First-principles data

HSE06 run on monoclinic HfO2 (P2_1/c, no. 14), point defect Ta_i, most favourable atomic arrangement for each defect charge (remark: not checked against measurements) finished: change in formation energy at a hydrostatic volume change of -1.5% (charge +1, Fermi level at the valence band top) = 265 meV, change in formation energy at a hydrostatic volume change of +1.5% (charge +1, Fermi level at the valence band top) = -269 meV, change in formation energy at -2% biaxial strain in the (001) plane (charge +1, Fermi level at the valence band top) = 372 meV, change in formation energy at +2% biaxial strain in the (001) plane (charge +1, Fermi level at the valence band top) = -386 meV, change in formation energy at -1% strain under uniaxial stress along [100] (charge +1, Fermi level at the valence band top) = 51 meV, change in formation energy at +1% strain under uniaxial stress along [100] (charge +1, Fermi level at the valence band top) = -50 meV
HSE06 run on monoclinic O2Zr, Nb_Zr-Y_Zr complex, most favourable atomic arrangement for each defect charge (remark: the supercell may bias an open shell's anisotropy; not checked against measurements) finished: change in formation energy at a hydrostatic volume change of -1.5% (charge +1, Fermi level at the valence band top) = 39 meV, change in formation energy at a hydrostatic volume change of +1.5% (charge +1, Fermi level at the valence band top) = -69 meV, change in formation energy at -2% biaxial strain in the (001) plane (charge +1, Fermi level at the valence band top) = 4 meV, change in formation energy at +2% biaxial strain in the (001) plane (charge +1, Fermi level at the valence band top) = -98 meV, change in formation energy at -1% strain under uniaxial stress along [100] (charge +1, Fermi level at the valence band top) = 1 meV, change in formation energy at +1% strain under uniaxial stress along [100] (charge +1, Fermi level at the valence band top) = -11 meV
HSE06 run on HfZrO4 (Pc), Si on Hf's site next to Si on Hf's site, an ordered alloy, in its lowest form at each charge (remark: not checked against measurements) finished: change in formation energy at a hydrostatic volume change of -1.5% (charge 0) = -191 meV, change in formation energy at a hydrostatic volume change of +1.5% (charge 0) = 155 meV, change in formation energy at -2% biaxial strain in the (001) plane (charge 0) = -150 meV, change in formation energy at -1% strain under uniaxial stress along [100] (charge 0) = 103 meV, change in formation energy at +1% strain under uniaxial stress along [100] (charge 0) = -136 meV
HSE06 run on α-Al2O3 (R-3c), Hf on Al's site next to Mg on Al's site, in its lowest form at each charge (remark: the supercell may bias an open shell's anisotropy; not checked against measurements) finished: change in formation energy at a hydrostatic volume change of -1.5% (charge -1, Fermi level at the valence band top) = 395 meV, change in formation energy at a hydrostatic volume change of +1.5% (charge -1, Fermi level at the valence band top) = -386 meV, change in formation energy at -2% biaxial strain in the (001) plane (charge -1, Fermi level at the valence band top) = 998 meV, change in formation energy at +2% biaxial strain in the (001) plane (charge -1, Fermi level at the valence band top) = -1191 meV, change in formation energy at -1% strain under uniaxial stress along [100] in the most favourable orientation (charge -1, Fermi level at the valence band top) = 155 meV, change in formation energy at +1% strain under uniaxial stress along [100] in the most favourable orientation (charge -1, Fermi level at the valence band top) = -216 meV